Relaxed structures from a DFT study of one Ne atom in amorphous La2Si2O7

They can include metastable forms, forms that only their symmetry keeps from distorting, and reference structures, such as a clean host or a free molecule. Many lattices were held, and may come from another functional. Learned potentials proposed many of the starting structures, and made any amorphous part.

A cell of the film with one added Ne (20 La, 1 Ne, 70 O and 20 Si atoms), relaxed in r2SCAN+rVV10:
111
Lattice="11.7821 0.0593 0.1088 0.0528 11.2827 -0.2407 0.106 -0.2413 11.6377" pbc="T T T"
O 0.182 0.68 0.22
O 0.759 3.242 0.243
O 10.816 5.408 0.242
O 7.535 8.37 0.327
O 2.379 9.667 0.394
O 2.764 1.403 0.519
O 2.132 6.06 0.567
Si 9.51 4.678 0.847
La 6.26 6.274 0.792
Si 3.916 9.24 0.815
La 10.361 7.933 0.859
O 9.685 10.195 0.956
O 7.194 1.341 1.083
Si 6.123 2.586 1.195
O 8.538 5.843 1.387
O 4.77 10.329 1.642
O 3.717 7.964 1.767
O 6.525 3.975 1.856
Si 3 6.504 1.923
O 4.32 5.608 2.014
Si 3.195 1.78 2.073
O 4.87 1.88 2.109
O 9.877 3.705 2.122
O 0.117 8.81 2.142
La 0.299 11.074 2.237
La 0.675 4.412 2.293
O 2.749 3.261 2.478
La 7.97 10.543 2.611
O 9.592 1.062 2.659
O 2.663 0.574 3.01
O 1.959 6.317 3.113
O 10.723 6.324 3.159
Si 10.16 2.44 3.252
O 11.764 2.359 3.253
La 4.749 4.155 3.706
O 6.534 6.217 3.815
La 8.825 5.348 3.886
O 6.227 8.904 3.996
La 4.329 10.522 3.997
O 9.389 9.506 4.079
La 0.233 7.871 4.189
O 6.467 0.428 4.332
Ne 4.043 7.06 4.406
O 9.512 3.084 4.57
O 2.527 9.014 4.64
O 0.122 10.899 4.599
Si 6.632 7.55 4.739
O 6.722 3.134 4.794
O 4.469 1.745 5.146
O 8.243 7.479 5.21
Si 6.151 1.706 5.261
O 2.5 3.529 5.261
Si 9.073 8.922 5.547
O 0.53 6.075 5.799
O 4.606 5.01 5.858
O 2.247 0.863 6.006
Si 3.136 2.278 5.985
Si 0.811 0.034 6.147
O 5.917 7.307 6.245
Si 2.676 9.002 6.24
O 9.736 5.306 6.298
O 10.398 8.461 6.36
O 8.049 9.65 6.544
La 8.484 3.179 6.741
O 4.001 9.84 6.678
O 1.366 9.947 6.747
O 6.56 1.515 6.807
Si 5.583 5.796 6.835
Si 11.23 5.5 6.927
La 2.439 5.193 6.988
O 2.609 7.646 7.09
O 6.949 5.04 7.25
O 0.121 0.798 7.407
O 9.317 1.166 7.428
O 0.187 4.116 7.417
O 3.543 2.595 7.537
La 8.583 6.681 8.103
O 4.71 5.977 8.199
La 7.41 -0.096 8.255
O 11.032 6.482 8.256
Si 10.545 0.884 8.435
La 2.943 0.362 8.495
La 11.505 8.791 8.541
La 4.611 8.37 8.707
O 9.291 4.461 8.949
O 10.266 10.747 8.927
O 5.133 10.999 9
O 6.949 8.17 9.248
O 7.45 2.576 9.254
La 5.193 3.734 9.419
O 2.192 9.675 9.374
O 10.62 1.939 9.644
O 2.256 4.885 9.579
O 1.727 1.669 9.858
La 11.762 3.983 9.873
Si 8.225 3.804 9.973
O 9.399 8.15 9.952
O 2.776 7.39 10.244
O 7.12 4.942 10.358
O 7.773 10.368 10.436
Si 7.935 8.713 10.472
Si 2.937 5.814 10.703
O 0.357 8.319 10.734
Si 1.894 8.747 10.662
O 4.498 5.464 10.881
O 4.849 8.831 11.077
La 5.55 -0.072 11.448
Si 1.408 1.545 11.433
O 5.521 2.435 11.35
O 9.004 3.378 11.38
La 9.649 0.555 11.598
